DFT results

When a C atom (bonded to H, O and 2 C) of intact adsorbed GaMe2(OiPr) on α-cristobalite SiO2 (101) with silanol number αOH = 4.9 nm⁻² (single silanols) (surface concentration Γ = 0.61 nm⁻²) is calculated with r2SCAN ΔSCF on r2SCAN+rVV10 geometries (remark: not checked against measurements), the core-level C 1s binding-energy shift (relative to C bonded to H, O and 2 C in gaseous GaMe2(OiPr)) is 0.22 eV, the initial-state part of the C 1s shift (relative to C bonded to H, O and 2 C in gaseous GaMe2(OiPr)) is 0.82 eV and the final-state (screening) part of the C 1s shift (relative to C bonded to H, O and 2 C in gaseous GaMe2(OiPr)) is -0.60 eV.